First-principles data

LDA gives V$_{4}$N [Pm-3m] ((110) in-plane biaxial strain of +1%) a volume per atom of 11.4 Å3/atom.
LDA gives Ca$_{2}$IrO$_{4}$ [I4/mmm] a D(E) averaged from about 0.2 eV below to about 0.2 eV above E$_{F}$ of 0.472 states/eV per atom.